{"formula": "NiPd2VGe2(100) surface", "sg": "No. 11", "case": "18.6 Å thick film", "xc": "DFT-r2SCAN", "surface energy [J/m²]": 0.98}